rhombohedral copper sulfide Cu₃S₂ [No. 155] by DFT (PBEsol) (remark: without LO-TO splitting) → highest Γ-point phonon frequency 312 cm⁻¹
Mg2HgZn2S5 [R3m] by HSE06 hybrid DFT (remark: without LO-TO splitting) → highest Γ-point phonon frequency 392 cm⁻¹